Simulation summary

We ran LAK ΔSCF on r²SCAN geometries on an In atom (neighbours O at 2.00, 2.06, 2.14, 2.19 and 2.33 Å; nearest metal Zn at 2.84 Å; 2.23 Å from the defect) at an O vacancy (charge +2; the missing O was bonded to 2 In and 1 Ga; nearest metals Ga at 2.0 Å, In at 2.2 Å, In at 2.5 Å, Ga at 3.3 Å and Zn at 3.6 Å) in non-crystalline In–Ga–Zn oxide with [In]:[Ga]:[Zn] = 2:1:2 (remark: not checked against measurements; a learned potential made the glass; includes a lasting rearrangement of the glass; without the cell's charged background, about 0.2 eV higher per unit of positive charge) and found that its E_B(In 3d) − ⟨E_B(In 3d, defect-free film)⟩ is 0.38 eV. We ran HSE06 on the vacancy-H pair (V_Ga–Hᵢ) in β-Ga₂O₃ [C2/m] (on the Ga site with 4 O neighbours at a mean 1.84 Å, net spin 2 μB at charge +2 and 1 μB at charge +1) (remark: the same atoms are lower as another defect) and found that its configuration coordinate displacement ΔQ for the +2/+1 transition is 6.93 amu^½ Å and its largest atomic displacement between the +2 and +1 charge states is 0.69 Å. When Nb_6 cluster on α-cristobalite SiO₂(101) functionalized with F at 4.9 per nm² is calculated with r²SCAN+rVV10 (remark: this method missed its lab check; reactions weren't searched for, so a lower one may exist), the relative energy of the surface-bond-cleaving geometry versus the lowest-lying intact geometry is -1.21 eV. We ran r²SCAN on the In-Zn pair (InGa–ZnGa) in wurtzite GaN (charge -1) (remark: such values missed their lab check, which had only other elements) and found that its Ga 2p binding-energy shift from the defect-free crystal in the initial-state approximation (average of 3 atoms 2.8 Å from the defect center) is -0.51 eV, its Ga 2p binding-energy shift from the defect-free crystal in the initial-state approximation (average of 2 atoms 3.5 Å from the defect center) is -0.46 eV, its initial-state shift in Ga 2p core-electron binding energy (ΔCEBE) from its perfect-crystal value, for a single atom 4.0 Å from the defect center is -0.47 eV, its Ga 2p binding-energy shift from the defect-free crystal in the initial-state approximation (average of 2 atoms 4.2 Å from the defect center) is -0.45 eV, its initial-state shift in Ga 2p core-electron binding energy (ΔCEBE) from its perfect-crystal value, for a single atom 4.5 Å from the defect center is -0.47 eV and its initial-state shift in Ga 2p core-electron binding energy (ΔCEBE) from its perfect-crystal value, for a single atom 4.6 Å from the defect center is -0.46 eV. When C diffusion along the coincidence interface of Cu(111) with C-terminated 3C-SiC(-1-1-1) (matched at 13:9 surface cells, rotated by 13.9°, SiC strained by -1.4% and -1.4%) is calculated with RPBE (remark: the same calculation in r2SCAN missed its lab check; an idealized interface), the E_a along [1̄01], with any defect formation energy included is 1.39 eV, the E_a along [12̄1], with any defect formation energy included is 1.39 eV, the minimum activation energy over directions, referenced to bulk diffusion is 0.33 eV and the lowest grain-boundary diffusion activation energy relative to bulk, including the segregation energy is -0.29 eV. When the reaction H2(g) + CH3* → H* + CH4(g) (exchange with a surface group; the molecule's H atom bonds to the surface group's C atom, and the rest of the molecule stays on the surface) at a surface Ga atom at the trench's edge on β2(2×4) GaAs (001) slab with an otherwise bare surface (a neighbouring As bears H, 2.55 nm² cell) is calculated with RPBE//r²SCAN+rVV10 (remark: not checked against measurements), the E(separated products) − E(separated reactants) is 0.02 eV, the energy of reaction from isolated reactants to isolated products, at the best site identified is -0.44 eV, the reaction energy to the adsorbed product state, referenced to the separated reactants, before desorption is 0.14 eV and the E_des of the gaseous product is -0.12 eV. We ran r²SCAN on an H atom (neighbours Zn at 1.65 Å (which has 3 O), In at 1.97 Å (5 O); nearest O at 2.69 and 2.82 Å) at an O vacancy holding one H (charge +1; as H on metal; the missing O was bonded to 3 In and 1 Zn; nearest metals Zn at 1.8 Å, In at 2.2 Å, In at 2.3 Å, In at 2.8 Å and In at 2.9 Å) in amorphous indium zinc oxide with an atomic In:Zn ratio of 1:1 (remark: such values missed their lab check, which had only other elements; a learned potential made the glass) and found that its C_Q(²H) is 0.044 MHz and its asymmetry parameter of the nuclear quadrupole interaction is 0.83. We ran rev-vdW-DF2 on Sc in place of one Al atom in the top plane of the Al-terminated γ-TiAl(110) surface (indices of the four-atom cell) (remark: this method missed its lab check on pure metals) and found that its substitution energy of Sc for Al relative to bulk Sc and bulk Al is 0.26 eV and its ΔE_seg (this site minus the equivalent site at 5.5 Å depth) is -1.26 eV. We ran r²SCAN with HSE06 band edges on a Nb-for-Al substitution (NbAl) in Al₂MgO₄ spinel (remark: such peaks were too low in GaN) and found that its peak emission energy E_em for electron capture at charge +2 (if radiative) is 2.53 eV. We ran r²SCAN on HSE06 geometries on F on O's site next to Ti on Zr's site in monoclinic ZrO2 [P21/c] (charge 0, spin 1/2, on the O site with 3 Zr at a mean 2.09 Å, about C1 symmetry, nucleus: Ti with 6 O at 2.03 to 2.27 Å and 1 F at 2.14 Å, part of the defect and with the most spin) (remark: not checked against measurements) and found that its e²qQ/h of ⁴⁷Ti is 47.4 MHz. When the aqueous cleavage of the Si-C bond of Si(OH)3-CF3 (a cluster model of a low-k film, as made or after a plasma) by F⁻ (3 further explicit waters, etchant at 1 mol/L, associative path) is calculated with ωB97M-V/C-PCM//B3LYP-D4 (remark: this method missed its lab check), the ΔG of the reactant complex vs. separated reactants (25 °C) is -5.6 kJ/mol, the Gibbs free energy of the first transition state (Si-F bond formation) relative to the separated reactants at 25 °C is 6.6 kJ/mol, the free energy of the adduct intermediate relative to the isolated reactants at 25 °C is -27.8 kJ/mol, the G_rel(TS2) at 25 °C (Si–C bond rupture and H transfer, separated reactants = 0) is 33.6 kJ/mol and the product-complex free energy at 25 °C, referenced to the free reactants is -87.9 kJ/mol. When an O atom (bonded to 2 In and 1 Ga; 2.56 Å from the defect) at an O vacancy holding one H (charge -1; as H on metal; the missing O was bonded to 2 In and 1 Ga; nearest metals Zn at 1.6 Å, Ga at 1.7 Å, In at 2.3 Å, In at 2.5 Å and In at 3.7 Å) in amorphous In-Ga-Zn oxide (In:Ga:Zn = 1:2:1) is calculated with r²SCAN (remark: not checked against measurements; a learned potential made the glass; metals trap two of the electrons, and in HSE06 such forms are almost never as stable as charge +1; without the cell's charged background, about 0.2 eV higher per unit of positive charge; with the core hole its sign may differ), the O 1s BE shift (initial state only) vs. mean O BE of the defect-free film is -0.12 eV and the initial-state contribution to the O 1s binding energy shift, referenced to the same atom with no defect present is 0.18 eV. We ran RPBE//rev-vdW-DF2 on N(CH₃)₂ adsorbed on the Al-terminated Al₃Ta(110) surface precovered with 17.2 Al atoms/nm² (1.4 nm² cell) (remark: the same calculation in rev-vdW-DF2 missed its lab check on clean surfaces) and found that its reaction energy to form it from the gases CH₄, NH₃ and H₂ is 1.77 eV and its shift in adsorption energy vs. the clean surface (positive if weaker) is 0.14 eV. When gaseous Cr(C6H6) (name: (benzene)chromium) is calculated with G0W0@ωB97X-D3(BJ)//ωB97X-D3(BJ) (remark: not checked against measurements), the negative of the energy of occupied level 13 relative to vacuum, counted from the highest, degenerate levels grouped is 24.3 eV and the negative of the energy of occupied level 14 relative to vacuum, counted from the highest, degenerate levels grouped is 27.2 eV. When the reaction Si(CH3)2(CHCH2)* → Si(CH3)(CHCH2)* + CH3* on Al/Cu-terminated θ-CuAl2(101) is calculated with harmonic transition-state theory on r²SCAN+rVV10//rev-vdW-DF2 (remark: the same calculation in rev-vdW-DF2 missed its lab check on barriers), the base-10 logarithm of the forward reaction rate constant in s⁻¹ at 200 °C is 3.1, the base-10 logarithm of the forward reaction rate constant in s⁻¹ at 300 °C is 4.8 and the base-10 logarithm of the forward reaction rate constant in s⁻¹ at 400 °C is 6.0. We ran HSE06 on a vanadium-for-Ti substitution in rutile (O₂Ti) (charge -1, spin 1, about D2h symmetry, nucleus: Ti with 6 O at 1.89 to 2.00 Å, 2.92 Å from the atom with the most spin, mean of 2 alike) (remark: hardly checked against measurements for such a metal) and found that its ⁴⁷Ti isotropic hyperfine coupling constant is -1.25 MHz and its axial component of the ⁴⁷Ti hyperfine tensor, (A∥ − a_iso)/2 is -0.07 MHz. We ran PBE0-D3(BJ) on r²SCAN+rVV10 geometries on the reaction Si-O + H2 → Si-H + H-O of one molecule with one Si-O bond in amorphous Al2SiO5 (at one 1.64 Å bond picked as typical, with the attacked Si bonded to 4 O, and the leaving O to 1 Si and 2 Al at angles of 128° and 132° to the bond) (remark: barely checked against measurements; a learned potential made the glass; other bonds change too; probably about 0.2 eV too low, to judge by coupled cluster on molecules; the search is unsure in glasses with a metal) and found that its transition state energy E_TS (referenced to the free gas and pristine glass) is 2.71 eV and its E_act with respect to the molecule's most favorable state next to the bond is 2.66 eV. We ran HSE06+rVV10 on r²SCAN+rVV10 geometries on one Ca atom on free-standing monolayer 1H-MoSe2 with a vacancy of one Mo and three of its Se neighbours (cut from the upper face) (remark: the same calculation in r2SCAN+rVV10 missed its lab check; the saddle is unconfirmed) and found that its transition-state energy relative to the isolated atom, for passage through the sheet is -3.55 eV and its energy change from an adatom on the pristine sheet to the transition state for crossing the sheet is -2.33 eV. When the B-Sc pair (BC–ScSi) in 4H-CSi [P6₃mc] (4H polytype, charge -1, spin 1/2, on the hexagonal site of C and the quasi-cubic site of Si, about Cs symmetry, nucleus: B with 3 Si at 1.90 to 1.91 Å and 1 Sc at 2.15 Å, part of the defect and with the most spin) is calculated with HSE06 (remark: in a test radical the isotropic part was over 25% off the all-electron value), the smallest-magnitude principal value of the ¹¹B hyperfine tensor is 5.93 MHz, the ¹¹B principal hyperfine component A_2 (intermediate in magnitude) is 6.20 MHz, the largest-magnitude principal value of A(¹¹B) is 116 MHz and the core-polarization contribution to the ¹¹B isotropic hyperfine coupling constant is -48.8 MHz. When the reaction Rh(cod)(Cp)* + O* → Rh(cyclo[CCHCHCHCH])(cod)* + OH* on Rh(111) precovered with 7.6 O per nm² (1.57 nm² cell, cod: 1,5-cyclooctadiene) is calculated with harmonic transition-state theory on r²SCAN+rVV10//rev-vdW-DF2 (remark: the same calculation in rev-vdW-DF2 missed its lab check on clean surfaces' barriers; the layer rearranges into a higher form than its reference, and a lower one may exist; the layer has a lower arrangement that the search missed; the search may have missed a lower arrangement of the layer; the slab's lower magnetic state isn't used; may be too fast, as any rise to the separated fragments isn't counted), the 200 °C forward rate constant per site at unit coverages, log10(k/s⁻¹) is 6.5, the 300 °C forward rate constant per site at unit coverages, log10(k/s⁻¹) is 7.7 and the 400 °C forward rate constant per site at unit coverages, log10(k/s⁻¹) is 8.5. When a Zr vacancy (VZr) in zircon-type O₄SiZr (net spin 0 μB at charge -2 and 1 μB at charge -3) is calculated with DD-r²SCAN (remark: a lower electronic state was found; one charge is never the lowest (negative U); such values missed their lab check), the vertical photoionization energy for hole emission from charge state -2 is 7.63 eV. When the reactant-side complex (gas-phase protolysis, MoCl₄ + PH₃ → Mo(PH₂)Cl₃ + HCl) (triplet) is calculated with PBE0-D3(BJ)//ωB97X-D3(BJ) (remark: not checked against measurements), the enthalpy relative to the separated reactants at 298 K is -71.9 kJ/mol. When an In atom (bonded to 5 O; 3.93 Å from the defect) at an O vacancy (charge 0; the missing O was bonded to 2 In and 2 Zn; nearest metals In at 1.5 Å, Zn at 1.9 Å, Zn at 2.4 Å, In at 2.5 Å and Zn at 2.9 Å) in amorphous indium zinc oxide with an atomic In:Zn ratio of 1:2 is calculated with r²SCAN (remark: such values missed their lab check, which had only other elements; a learned potential made the glass; includes a lasting rearrangement of the glass), the indium-115 quadrupolar coupling C_Q is 103 MHz and the asymmetry parameter of the nuclear quadrupole interaction is 0.45. When an O atom (bonded to 2 In and 1 Ga; 3.21 Å from the defect) at interstitial H (charge +1; as a hydroxyl; nearest metals Ga at 2.5 Å, Ga at 2.5 Å, Ga at 3.3 Å, Zn at 3.4 Å and Ga at 3.5 Å) in non-crystalline In–Ga–Zn oxide with [In]:[Ga]:[Zn] = 1:3:2 is calculated with r²SCAN (remark: such values missed their lab check; a learned potential made the glass), the C_Q (e²qQ/h) of ¹⁷O is 5.67 MHz and the asymmetry parameter of the nuclear quadrupole interaction is 0.19.